Computed values

SnSi3 (Cmcm), -2.25% biaxial strain in the (100) plane, other dimensions held / HSE / computed bandgap energy 0.00 eV